DFT results

| formula | symmetry | case | method | result |
|---|---|---|---|---|
| CdBe₅Se₆ | Cm | carriers: holes | full matrix elements in PBEsol, on HSE06's bands | hole mobility from full matrix elements 140 cm²/(V s) |
| TaMoO₄ | I4₁md | - | r2SCAN+U | volume 12.0 Å³/atom |
| Ti₆Ge₂N₉ | R3̄m | - | r2SCAN | cohesive energy 6.05 eV/atom; states at Fermi level 0.268 per eV per atom |
| half-Heusler MgAuSn | - | wavelength: 633, thickness: 10 | PBEsol, from the optical spectrum | plasma energy of the free electrons 6.63 eV |
| Ag₂CdTiS₄ | Pmn2₁ | - | HSE06 | theoretical band gap 2.26 eV |
| Mg₄Hg₂Si | P4/mmm | - | r2SCAN | formation energy -0.16 eV/atom |
| hexagonal Li2O2 | P63/mmc | - | the Bethe-Salpeter equation for an X-ray absorption spectrum (on r2SCAN's bands) | cross-section at the first peak of the O K edge by the Bethe-Salpeter equation 5.68 Mb |
| YHfN₂ | Fd3̄m | - | r2SCAN | volume 12.8 Å³/atom |